We ran PET-OMat-S (machine-learned potential) on LaPdZn$_{2}$Al (No. 44) and found that its softest optical mode frequency at q = 0 (negative if unstable) is 76.32 cm-1.
When Ba2OS (R-3m) is calculated with PBEsol, the softest optical mode frequency at q = 0 (negative if unstable) is 64.68 cm-1.
We ran HSE06 on BaAgAuF6 (C2) (+6.75% shear strain between [001] and [010]) and found that its softest optical mode frequency at q = 0 (negative if unstable) is 36.14 cm-1.
We ran PBEsol on SrPb2Bi (P4/mmm) (-1.6% biaxial strain in the (110) plane) and found that its softest optical mode frequency at q = 0 (negative if unstable) is 38.90 cm-1.
We ran PET-OMat-S (machine-learned potential) on Al$_{4}$P$_{3}$As (No. 115) and found that its softest optical mode frequency at q = 0 (negative if unstable) is 94.04 cm-1, its lattice thermal conductivity at 300 K, averaged over x, y and z is 44.38 W/(m K), its κ$_{lat}$ ⊥ c at 300 K is 50.72 W/(m K), its c-axis lattice thermal conductivity at 300 K is 31.71 W/(m K) and its average lattice thermal conductivity of the isotopically pure crystal at 300 K is 44.38 W/(m K).
When fluorite-type platinum dialuminide (ε_[001] = -2.4%, uniaxial) is calculated with LDA, the softest optical mode frequency at q = 0 (negative if unstable) is 244.3 cm-1.
We ran r2SCAN on CrB$_{3}$ (No. 166) (lattice parameters set to ReB$_{3}$ values) and found that its softest optical mode frequency at q = 0 (negative if unstable) is 175.2 cm-1.
When hR24-tungsten triboride is calculated with PET-OMat-S (machine-learned potential), the softest optical mode frequency at q = 0 (negative if unstable) is 171.5 cm-1.
When BSi$_{2}$As (No. 122) ((001)-plane biaxial strain: +0.75%) is calculated with SOGGA, the softest optical mode frequency at q = 0 (negative if unstable) is 139.4 cm-1.
When B4P3Sb (P3m1) (-0.5% uniaxial strain along [1-100]) is calculated with BEEF-vdW (remark: doubtful: the smearing may have much effect on the result), the softest optical mode frequency at q = 0 (negative if unstable) is 106.1 cm-1.
We ran r2SCAN on ScCu2GaO4 (P-3m1) and found that its softest optical mode frequency at q = 0 (negative if unstable) is 50.71 cm-1, its lattice thermal conductivity at 300 K, averaged over x, y and z is 17.60 W/(m K), its κ$_{lat}$ ⊥ c at 300 K is 13.89 W/(m K), its c-axis lattice thermal conductivity at 300 K is 25.02 W/(m K) and its average lattice thermal conductivity of the isotopically pure crystal at 300 K is 17.89 W/(m K).
When HgZn4Te5 (R3m) (at 0.5 GPa) is calculated with r2SCAN, the softest optical mode frequency at q = 0 (negative if unstable) is 20.50 cm-1.
We ran PET-MAD-S 1.6 (machine-learned potential) on Ba$_{2}$SrCa (No. 47) and found that its softest optical mode frequency at q = 0 (negative if unstable) is 35.97 cm-1.
When CaTiPt$_{2}$Ge (No. 119) is calculated with PBEsol, the softest optical mode frequency at q = 0 (negative if unstable) is 90.30 cm-1, the phonon contribution to the basal-plane electrical resistivity at 300 K is 42.40 μΩ·cm, the phonon resistivity ρ$_{ph}$ parallel to c at T = 300 K is 49.32 μΩ·cm, the e-ph coupling constant is 0.431 and the electron mean free path at 300 K is 3.650 nm.
We ran PBEsol+D3(BJ) on strontium carbonate (No. 160) (+2% strain along [1-100], no Poisson relaxation) and found that its softest optical mode frequency at q = 0 (negative if unstable) is 168.1 cm-1.
We ran PBEsol+D3(BJ)-ATM on InSn (No. 123) and found that its softest optical mode frequency at q = 0 (negative if unstable) is 30.00 cm-1.